crystal & system & functional & remark & result \\
\hline
Nb2 cluster on freestanding monolayer MoS$_2$ with one in 16 top S atoms missing & most stable cluster geometry obtained, surface reaction not included & rev-vdW-DF2 & the same calculation in r2SCAN+rVV10 missed its lab check; rests on an intact structure that is metastable against reacting with the surface; the flat form isn't level & E$_f$/atom, referenced to the bulk metal 1.74 eV \\
a 4-atom Zn cluster on α-cristobalite SiO2(101) with 2.4 OSiMe3 and 2.4 OH per nm² & lowest form found, unreacted with the surface & rev-vdW-DF2 & the same calculation in r2SCAN+rVV10 missed its lab check & E$_f$/atom, referenced to the bulk metal 0.86 eV; per-atom atomization energy of the supported cluster, to free atoms and the bare surface 0.24 eV; fragmentation energy into adsorbed clusters of 2 and 2 atoms 0.44 eV \\
Re 3-atom cluster on dimerized Si(100)-(2×1) carrying a single H on every dimer atom & lowest-energy structure found, surface reactions included & DFT (PBEsol) & the same calculation in r2SCAN+rVV10 missed its lab check; may include a change of the surface itself; an atom lies within the surface; it reacts with the surface, and a lower structure may well be missing & E$_f$/atom, referenced to the bulk metal 2.03 eV; per-atom atomization energy of the supported cluster, to free atoms and the bare surface 6.76 eV \\